Pd4CoNiIn6 [I4/mmm] by AM05 -> magnetization M 0.07 Bohr magnetons per atom
CoAl2 [I4/mmm], lattice fixed to that of RuAl2 by HISS -> maximum local spin moment 1.427 μB
CaSrPBr [R3m] by DFT-PBEsol -> ΔHf -1.64 eV atom⁻¹
CuZn5O6 [P3m1] by DFT-r2SCAN -> calculated VBM–CBM gap 0.00 eV
Sr2AuSbO6 [C2/m] by DFT-r2SCAN (remark: doubtful: two programs disagree under PBEsol) -> average electron effective mass 3.47 mₑ
Fe4PtNi3 [C2/m] by DFT-PBEsol -> magnetization M 1.59 Bohr magnetons per atom
ordered SrCd0.5Zn0.5OTe [P3m1] by DFT-r2SCAN -> calculated Eg^dir 1.853 eV
In6AlAs6P [R3m] by DFT-r2SCAN -> calculated Eg^dir 0.369 eV
Ta2Nb2C5 [Cm], -1.2% (001) biaxial strain by DFT-r2SCAN -> DOS near EF (about ±0.2 eV) 0.356 states/eV per atom, total energy per atom referenced to zero strain 6.429 meV per atom, mean biaxial stress (tension positive) -7.135 GPa
C7H4BrNO [P2_1] by evGW0@r2SCAN -> calculated VBM–CBM gap 5.46 eV
ordered TiSSe0.5Te0.5 [Pm] by vdW-DF -> DOS near EF (about ±0.2 eV) 0.688 states/eV per atom
Sr3TiAl2O9 [P-3m1], uniaxially strained by +2% along [0001] by CHGNet 0.3.0 (machine-learned potential) -> V/N 11.7 Å3/atom